Computed values

r2SCAN+rVV10 predicts that polar orthorhombic (Pca21) ZrO2 with Sb on 6.25% of the cation sites and compensating vacancies on 1.56% of the O sites (stress-free, one quasi-random Zr30Sb2O63 cell) has an effective coordination number of Sb of 4.9, a mean bond length of Sb of 2.164 Å, an effective coordination number of Zr of 6.6, a mean bond length of Zr of 2.144 Å, an effective coordination number of O of 3.4 and a mean bond length of O of 2.144 Å. r2SCAN on PBEsol geometries predicts that O atoms dispersed at random in the lattice interstices of orthorhombic ZrSi₂ (space group Cmcm, no. 63) (2.9 per 100 lattice sites) has a density of states at the Fermi level of 0.23 states/(eV atom). GGA-PBEsol gives ferroelectric Pca21-phase Hf₀.₇₅Zr₀.₂₅O₂ with uncompensated V_O (1.56% of O sites) (stress-free, one quasi-random Hf24Zr8O63 cell, lowest unconstrained path found for polarization reversal in 32 formula units) (remark: not checked against measurements; a path that begins at a vacancy wasn't tried) a switching barrier of 56.5 meV per formula unit. r²SCAN predicts that substitutional Cl on the As site in cubic GaAs (charge 0) has a Bader charge of Ga (mean over 2 atoms 2.4 Å from the defect's centre) of 0.76 e, a Bader charge of Ga (mean over 2 atoms 3.0 Å from the defect's centre) of 0.54 e, a Bader charge of As (mean over 4 atoms 3.5 Å from the defect's centre) of -0.65 e, a Bader charge of As (mean over 2 atoms 3.8 Å from the defect's centre) of -0.63 e, a Bader charge of Ga (mean over 2 atoms 3.9 Å from the defect's centre) of 0.67 e and a Bader charge of As (mean over 2 atoms 4.1 Å from the defect's centre) of -0.67 e. r2SCAN+rVV10//rev-vdW-DF2 gives CH₃CH₂CH₂CH₃ on Al/Rh-terminated RhAl(110) (remark: the same calculation in rev-vdW-DF2 missed its lab check) an adsorption energy (negative if bound) of -0.60 eV and a formation energy (against CH4(g) and H2(g)) of 1.61 eV. r2SCAN on r2SCAN+rVV10 geometries predicts that a Si atom (bonded to 2 H, and to O of the surface) of intact adsorbed SiH2 on hydroxylated α-Al2O3(0001), with 15.3 bridging OH per nm² (coverage 0.73 per nm²) has a Bader charge of Si (ground state) of 1.44 e, a Bader charge of Si (with the core hole, counting its charge) of 1.22 e and an adsorbate's gain of Bader electrons with the core hole (which overstates the charge transfer) of 0.36. PBE0-D3(BJ)/SMD//B3LYP-D4 predicts that the aqueous cleavage of the Si-O bond of Si(CH2NH2)(OH)2-OSiH3 (a cluster model of a low-k film or a silane's monolayer) by F⁻ (3 further explicit waters, etchant at 1 mol/L, associative path) (remark: this method missed its lab check) has a Gibbs energy of the reactant complex relative to the separated reactants (25 °C) of -12.2 kJ/mol, a Gibbs energy of the first transition state relative to the separated reactants (Si-F forms, 25 °C) of 18.5 kJ/mol, a Gibbs energy of the intermediate relative to the separated reactants (adduct, 25 °C) of 11.0 kJ/mol, a Gibbs energy of the second transition state relative to the separated reactants (Si-O breaks, 25 °C) of 38.3 kJ/mol and a Gibbs energy of the product complex relative to the separated reactants (25 °C) of -0.7 kJ/mol. ωB97M-V/SMD//B3LYP-D4 predicts that the third transition state in the aqueous cleavage of the Si-N bond of Si(NH2)3-NHSi(CH3)3 (a cluster model of SiCN) by water (3 further explicit waters, in pure water, associative path; at this point: H transfer) has a Si-N Wiberg bond order (bond to the leaving group) of 0.43, an intrinsic atomic orbital charge on the central Si of 1.71 e and an intrinsic atomic orbital charge on the leaving N of -0.93 e. r²SCAN predicts that a Zn atom (neighbours O at 1.92, 1.94, 1.95 and 2.25 Å; H at 1.78 Å; nearest metal Zn at 2.92 Å; 1.78 Å from the defect) at interstitial H (charge 0; as H on metal; nearest metals Zn at 1.8 Å, Zn at 1.8 Å, In at 2.7 Å, Ga at 2.9 Å and In at 3.1 Å) in low-density non-crystalline InGaZnO₄ (mass density 4.75 g/cm³) (remark: a learned potential made the glass; the structure isn't a minimum in HSE06; this form is never the stable one in HSE06) has a net s spin on the atom (in its PAW sphere) of -0.013 electrons, a net p spin on the atom (in its PAW sphere) of -0.004 electrons and a net d spin on the atom (in its PAW sphere) of 0.087 electrons. ωB97X-D3(BJ) predicts that a ligand-transfer intermediate in the gas-phase reaction NbBr₅ + AlCl₃ → NbBr₄Cl + AlBrCl₂ (singlet, with both the old and the new bonds) has an entropy at 298 K and 1 bar relative to the separated reactants of -168.4 J/(mol K) and a total Hirshfeld charge on the first reactant's atoms of 0.19 e. r2SCAN+rVV10 predicts that the (010) surface of antipolar orthorhombic (Pbca) ZrO2 (long axis a, bare, lowest termination found) (remark: not checked against measurements) has a surface energy of 1.98 J/m². r²SCAN predicts that substitutional Sn on the Ga site in cubic GaP (charge +1) has a displacement of Sn from the lattice site of 0.00 Å. r²SCAN gives oxygen vacancy near the Si₄O₅N₂/Si(001) interface (2.7 Å into the amorphous Si4O5N2 from interface 2, at a site bonded to 2 Si, Fermi level at the VBM of Si, against O2 molecules) (remark: one site in one model; a lower state of another sort isn't counted; not checked against measurements) a formation energy (charge +2) of 7.51 eV. r²SCAN gives F-doped amorphous Ga-Zn-O (one F_O, Ga:Zn = 1:1) (at an O site originally bonded to Ga at 1.83 Å, Ga at 1.88 Å, Zn at 1.99 Å) (remark: a learned potential made the glass; not checked against measurements; one site in one model; includes a lasting rearrangement of the glass) a transition level below conduction band (+1/-1) of -0.10 eV. PBE0-D3(BJ) predicts that gaseous YCp2(SMe) has a dipole moment of 2.77 D, a HOMO energy of -6.10 eV, a calculated HOMO-LUMO gap of 4.65 eV, a zero-point energy of 541.8 kJ/mol, a standard entropy at 298 K of 505 J/(mol K) and a harmonic wavenumber of the strongest infrared band of 797 cm-1. LAK on r2SCAN geometries gives a Ga atom (neighbours O at 1.82, 1.84 and 1.84 Å; nearest metal Ga at 2.90 Å; 1.74 Å from the defect) with the most spin in its sphere at an O vacancy (charge +1; the missing O was bonded to 1 In and 2 Ga; nearest metals Ga at 1.7 Å, In at 2.1 Å, Ga at 2.1 Å, Ga at 3.2 Å and In at 3.2 Å) in a-In-Ga-O (cation ratio In:Ga = 3:1) (remark: not checked against measurements; a learned potential made the glass; the isotropic part lacks core polarization; this form is never the stable one in HSE06) an isotropic ⁶⁹Ga hyperfine coupling of 1514 MHz, a principal ⁶⁹Ga hyperfine value (smallest in size) of 1441 MHz, a principal ⁶⁹Ga hyperfine value (middle in size) of 1443 MHz and a principal ⁶⁹Ga hyperfine value (largest in size) of 1659 MHz.